Compound & Space group & Case & Theory & Remark & Result \\
\hline
Y-doped α-PbO$_{2}$-type TiO$_{2}$ (2 Y_Ti + 1 V_O per 16 f.u.) & - & energetically preferred among sampled configurations, mechanically free, P1 structure & HSE06 on r2SCAN+rVV10 geometries & not checked against measurements; the α-PbO2-type cell is partly reconstructed; the α-PbO2-type cell's phonons weren't tested & calculated electronic band gap 4.21 eV \\
gallium zinc oxide (amorphous, 1 Ga per 2 Zn) & - & Zn atom (bonded to 4 O; 3.74 Å from the defect) at an O vacancy holding one H (charge -1; as H on metal; the missing O was bonded to 1 Ga and 3 Zn; nearest metals Zn at 1.5 Å, Zn at 1.6 Å, Zn at 1.8 Å, Zn at 2.0 Å and Zn at 3.3 Å) & LAK on r2SCAN geometries & such values missed their lab check; a learned potential made the glass; metals trap two of the electrons, and in HSE06 such forms are almost never as stable as charge +1 & ⁶⁷Zn NQCC (C_Q) -21.1 MHz \\
m-HfO$_{2}$ & - & nearest-neighbor Sn$_{Hf}$–V$_{O}$ pair, charge +1, spin 1/2, on the O site with 3 Hf at a mean 2.08 Å, about C1 symmetry, nucleus: O with 2 Hf at 2.01 to 2.07 Å and 1 Sn at 2.17 Å, 2.17 Å from the atom with the most spin & hybrid DFT (HSE06) & this charge is never the stable one & ¹⁷O HFC principal value A$_{ii}$ (lowest in magnitude) -40.1 MHz; principal component of A(¹⁷O) with the second-largest magnitude -40.5 MHz; oxygen-17 hyperfine interaction tensor eigenvalue farthest from zero -94.5 MHz; core spin-polarisation contribution to A$_{iso}$(¹⁷O) 14.8 MHz \\
electron-induced dipolar dissociation of gaseous TiF$_{4}$(PH$_{3}$) into F⁻ and TiF$_{3}$(PH$_{3}$)⁺ & - & - & r2SCAN-D4//ωB97X-D3(BJ) & not checked against measurements & minimum energy thermochemically required for the reaction at 0 K 9.54 eV \\
the reaction AlH2I* → AlHI* + H* on Al/Rh-terminated RhAl(110) & - & - & harmonic transition-state theory on r2SCAN+rVV10//rev-vdW-DF2 & the same calculation in rev-vdW-DF2 missed its lab check on barriers; a bond is so stretched that an adsorbate may be little more than its pieces & log10 of the forward rate coefficient in s⁻¹ at 200 °C 12.9; log10 of the forward rate coefficient in s⁻¹ at 300 °C 12.9; log10 of the forward rate coefficient in s⁻¹ at 400 °C 12.9; base-10 logarithm of the per-site reverse rate constant in s⁻¹ at 300 °C and unit coverages 11.9 \\
amorphous InGaZnO$_{4}$ cooled from the melt at 3 K/ps & - & In atom (bonded to 6 O at 2.14 to 2.27 Å), quenched structure 5, no defects & r2SCAN with semicore states & such values missed their lab check, which had only other elements; a learned potential made the glass & ¹¹⁵In quadrupolar coupling constant C_Q 196 MHz \\
interstitial H$_{2}$ molecule in amorphous In-Ga-Zn oxide (In:Ga:Zn = 1:2:1) & - & mean across sites adjacent to voids & HISS + transition-state theory with r2SCAN prefactors & a learned potential made the glass; not checked against measurements & log10 of the rate per second for H$_{2}$ converting to one H on a metal site and a hydroxyl, lowest-barrier path, charge 0, at 100 °C 4.1; log10 of the rate per second for H$_{2}$ converting to one H on a metal site and a hydroxyl, lowest-barrier path, charge 0, at 250 °C 6.3; log10 of the rate per second for H$_{2}$ converting to one H on a metal site and a hydroxyl, lowest-barrier path, charge 0, at 400 °C 7.4 \\
wurtzite zinc oxide & - & B replacing Zn, +1 charge state, excluding phonon scattering by free carriers, isotropic average & r2SCAN + T-matrix and Boltzmann transport & this method missed its lab check on dopants that give free carriers; the defect's scattering is probably a little low & n$_{defect}$ for a 10% reduction in κ$_{L}$ at 300 K 2.7e+19 cm^-3; n$_{defect}$ for a 50% reduction in κ$_{L}$ at 300 K 3.4e+20 cm^-3 \\
single W adatom on 1L-WS$_{2}$ & - & - & rev-vdW-DF2 & the same calculation in r2SCAN+rVV10 missed its lab check on metal adatoms; the adatom is metastable, as it's lower once it enters or rearranges the surface & ΔE$_{ads}$ from the free atom (negative = exothermic) -1.633 eV \\
[MoOF$_{4}$(OH)]⁻(aq) & - & octahedral coordination, spin singlet & ωB97M-V/SMD//B3LYP-D4 with no outer waters & - & q$_{IAO}$(Mo) 2.12 e; mean IAO charge of the coordinated fluorine atoms -0.58 e; partial charge on the hydroxide ligand from intrinsic atomic orbital analysis -0.30 e; q$_{IAO}$(O$_{oxo}$) -0.49 e; IAO partial charge of the most positively charged hydrogen atom 0.425 e \\
CHCHCC(a) → CHCHC(a) + C(a), Al$_{3}$Ti(110), Al termination & - & - & harmonic transition-state theory on RPBE//rev-vdW-DF2 & - & log10 of the forward rate coefficient in s⁻¹ at 200 °C -4.2; log10 of the forward rate coefficient in s⁻¹ at 300 °C -1.3; log10 of the forward rate coefficient in s⁻¹ at 400 °C 0.8; base-10 logarithm of the per-site reverse rate constant in s⁻¹ at 300 °C and unit coverages 5.0 \\
BHCl$_{2}$* dissociation to BHCl* + Cl* at the (111) surface of iridium & - & - & r2SCAN+rVV10//rev-vdW-DF2 & not checked against measurements & energy of reaction with all species adsorbed separately -0.49 eV \\
(10$\bar{1}$0) slab in vacuum with 4 cation layers cleaved from bulk wurtzite AlN (space group P6_3mc) & - & uncovered surfaces & r2SCAN+rVV10 & not checked against measurements & eff. coordination no., cation layer 1 from the surface, avg. of both faces 3.4; eff. coordination no., cation layer 2 from the surface, avg. of both faces 4.0 \\
wurtzite GaN & P6$_{3}$mc & Ge$_{N}$ defect, net magnetization 2 μB (q = +3), 3 μB (q = +2) & hybrid DFT (HSE06) & one charge is never the lowest (negative U); the same atoms are lower as another defect; the spin is unsure & E(3+/2+) - E$_{VBM}$ 0.24 eV; E$_{CBM}$ - E(3+/2+) 2.97 eV \\
gas-phase negative ion formation via e⁻ + CoBr(CO)$_{2}$ → Co(CO)$_{2}$ + Br⁻ & - & - & CCSD(T)//ωB97X-D3(BJ) & not checked against measurements & minimum energy thermochemically required for the reaction at 0 K -0.14 eV \\
clean NiSi(010) slab (Miller indices referred to the Pnma cell with b shortest) & - & surface Ni atom (bonded to 4 Si, and to C of the adsorbate; 0.1 Å below the adsorbate-free surface's top heavy atom) beside intact adsorbed CF, adsorbate coverage of 0.89 per nm² & PBEsol ΔSCF on r2SCAN+rVV10 geometries & its lab check passed, but had no case like this; the thin slab distorts; the surface is metastable, as it has a lower form; its calibration, in a metal, may not carry over; a bond of the surface opens & Ni 2p3/2 core-level binding energy (CLBE, Fermi-level reference, aligned to one measured peak) 853.01 eV \\
clean W(110) surface & - & MoCl5 adsorbed on a full inhibitor layer of diethyl disulfide (bound by Et2S2 → 2 C2H5S*; 2.7 per nm²), A = 1.48 nm² per cell & transition-state theory on optB88-vdW//r2SCAN+rVV10 & not checked against measurements; the inhibitors move aside, over an unknown barrier; with estimated vibrations & molecular desorption activation energy from the local Arrhenius slope at 400 °C 3.50 eV; log10 of the molecular desorption rate constant in s⁻¹ at 250 °C -15.1; log10 of the molecular desorption rate constant in s⁻¹ at 400 °C -7.6; log10 of the molecular desorption rate constant in s⁻¹ at 550 °C -2.8 \\
pair of neutral Be and In atoms in vacuum & - & lowest-lying state found, unrestricted orbitals & scalar-relativistic LDA & unlike r2SCAN's & number of unpaired electrons (n$_{α}$ − n$_{β}$) at r = 1.8 Å 1 \\
Pt$_{2}$Si & I4/mmm & Si$_{Pt}$ defect & LAK + defect scattering theory & not checked against measurements; spin-orbit coupling would change it & isotropic average of the dilute-limit defect resistivity per at.% 19.2 μΩ cm per at.% \\
amorphous Al2O3 with 7.2 OH per nm² & - & reaction MoCl5 → MoCl4* + Cl* at a full inhibitor layer of hexanethiol (bound by HexSH + OH* → C6H13S* + H2O; 4.5 per nm²), 1.11 nm² cell & optB88-vdW//r2SCAN+rVV10 & not checked against measurements; a higher saddle may lie on the way; a surface atom is drawn up, over an unknown barrier; an unconfirmed saddle; one patch of a glass that a learned potential made; the slab has a lower form & energy of the transition state with respect to the separated reactants 1.08 eV; barrier height measured from the adsorbed state 1.80 eV; transition-state destabilization by the inhibitor (positive if raised), inhibited minus uninhibited surface at their respective best sites 2.66 eV \\
the reaction NCCN* → 2 CN* on Mo(110) & - & - & harmonic transition-state theory on RPBE//rev-vdW-DF2 & - & log10 of the forward rate coefficient in s⁻¹ at 200 °C 9.1; log10 of the forward rate coefficient in s⁻¹ at 300 °C 9.8; log10 of the forward rate coefficient in s⁻¹ at 400 °C 10.4; base-10 logarithm of the per-site reverse rate constant in s⁻¹ at 300 °C and unit coverages -0.1 \\
single Cu impurity atom in a borosilicate glass of composition four B to 15 Si & - & in the -1 charge state, mean over the most stable site of each cell & DFT (r2SCAN) & this method missed its lab check; the glass is a bond-switching model & nearest-neighbor distance of Cu 2.06 Å \\
gas-phase reaction Zr(SiH3)(NMe2)3 → Zr(SiH3)(NMe2)2 + NMe2 & - & - & a collision-limit estimate on ωB97M(2)//PBE0-D3(BJ) & not checked against measurements & maximum possible log10 k∞ at 200 °C, k∞ in s⁻¹ -23.5; maximum possible log10 k∞ at 300 °C, k∞ in s⁻¹ -15.8; maximum possible log10 k∞ at 400 °C, k∞ in s⁻¹ -10.4 \\
aqueous cleavage of the Si-O bond of Si(C2H5)(OH)2-OSiH3 (a cluster model of a low-k film or a silane's monolayer) by F⁻ & - & plus 3 explicit H2O, etchant conc. 1 M, proceeding associatively & r2SCAN-D4/SMD//B3LYP-D4 & this method missed its lab check & complexation free energy at 25 °C (reactant complex minus separated reactants) 13.9 kJ/mol; first transition-state free energy referenced to the reactants at infinite separation (silicon–fluorine bond formation, 25 °C) 55.9 kJ/mol; ΔG of the adduct intermediate with respect to the separate reactants at 25 °C 42.3 kJ/mol; G$_{rel}$(TS2) at 25 °C (Si–O bond rupture, isolated reactants = 0) 61.4 kJ/mol; relative Gibbs energy of the post-reaction complex (25 °C, separated reactants as zero) 21.8 kJ/mol \\